With DFT-PBEsol, we obtain for Sc4PdIn3 (P4/mmm, no. 123) a formation energy of -0.60 eV per atom.
Calculations on Mn substituting for Ni in NiAl2O4 (I41/amd) (1 in 4) with MS-B86bl (remark: doubtful: it includes the strain energy of another functional's geometry) yield a substitution energy of -2.35 eV.